Ba5Sr2Au4 (C2/m) was studied in DFT-r2SCAN, where its average partial charge on barium by Bader partitioning equals 0.97 e, its average partial charge on strontium by Bader partitioning equals 1.19 e and its average partial charge on gold by Bader partitioning equals -1.81 e.

Pd14PtAg (Amm2) was studied in DFT-r2SCAN, where its average partial charge on palladium by Bader partitioning equals 0.00 e, its average partial charge on platinum by Bader partitioning equals -0.25 e and its average partial charge on silver by Bader partitioning equals 0.19 e.

Within DFT-r2SCAN, Sc2GaS4 (Fd-3m) is found to have an average partial charge on scandium by Bader partitioning of 1.80 e, an average partial charge on gallium by Bader partitioning of 1.26 e and an average partial charge on sulfur by Bader partitioning of -1.22 e.

Within DFT-r2SCAN, YScMgGa (F-43m) is found to have an average partial charge on yttrium by Bader partitioning of 1.20 e, an average partial charge on scandium by Bader partitioning of 1.20 e, an average partial charge on magnesium by Bader partitioning of 0.24 e and an average partial charge on gallium by Bader partitioning of -2.65 e.